First-principles data

Zn₂VN₃ (space group No. 36), at 300 K by r2SCAN meta-GGA -> frequency at which the normalised accumulated lattice thermal conductivity reaches 50% 59 cm⁻¹, frequency at which the normalised accumulated lattice thermal conductivity reaches 90% 109 cm⁻¹
InSbO4 (space group Cmmm), at 600 K by r2SCAN meta-GGA -> frequency at which the normalised accumulated lattice thermal conductivity reaches 50% 99 cm⁻¹, frequency at which the normalised accumulated lattice thermal conductivity reaches 90% 247 cm⁻¹